Calculated properties

When Janus SnSSe (P3m1) is calculated with PBE+D3(BJ), the cell length a is 3.749 Å, the c is 5.895 Å, the mass density is 5.317 g/cm3, the ⟨d_NN⟩ is 2.640 Å and the mean interlayer distance is 5.895 Å.

When Pb substituting for Ti in TiO (P63/mmc) (1 in 18) is calculated with DFT (PBEsol), the cell length a is 2.791 Å, the c is 5.810 Å, the ⟨d_NN⟩ (dopant site, 6-fold coordination) is 2.469 Å and the ΔV_atom/V_atom is 4.771 %.

We ran DFT (PBE) on WMo3N4 (P-6m2) and found that its cell length a is 2.863 Å and its c is 11.46 Å.

We ran DFT (PBE) on the Zr_Sb defect in TaSbO5 (Pm) (site fraction 1/4) and found that its cell length a is 3.918 Å, its length of lattice vector b is 3.900 Å, its c is 6.894 Å, its ⟨d_NN⟩ (dopant site, 6-fold coordination) is 2.092 Å and its ΔV_atom/V_atom is 2.058 %.

When ThCr2Si2-type Pd2LaAs2 is calculated with DFT (PBE), the cell length a is 4.351 Å, the c is 10.56 Å, the mass density is 8.335 g/cm3, the ⟨d_NN⟩ is 2.712 Å and the shortest nearest-neighbor distance is 2.545 Å.

We ran DFT (PBE) on CdCaF4 (P4/mmm) and found that its cell length a is 3.890 Å, its c is 5.501 Å, its mass density is 4.557 g/cm3, its ⟨d_NN⟩ is 2.381 Å and its shortest nearest-neighbor distance is 2.380 Å.

We ran r2SCAN meta-GGA on Ca substituting for Sc in Y3Sc2InN6 (P2/m) (1 in 4) and found that its cell length a is 5.852 Å, its length of lattice vector b is 3.383 Å, its c is 8.270 Å, its ⟨d_NN⟩ (dopant site, 6-fold coordination) is 2.478 Å and its ΔV_atom/V_atom is 2.101 %.

When the In_Sn defect in SnBeAs2 (R3m) (site fraction 1/7) is calculated with DFT (PBE), the cell length a is 3.993 Å, the c is 19.90 Å, the ⟨d_NN⟩ (dopant site, 4-fold coordination) is 2.637 Å and the ΔV_atom/V_atom is -0.196 %.